First-principles data

At the LDA on r2SCAN+rVV10 geometries level, a free-standing (011) film of 8 cation layers cut from monoclinic (P21/c) Hf0.5Zr0.5O2 (Hf and Zr in alternate planes, with 1 H2O taken up on each face per 38 Å² cell) (remark: not checked against measurements) shows an energy with respect to the bulk monoclinic (P21/c) phase and isolated H$_{2}$O at 0 K of 219.5 meV per cation.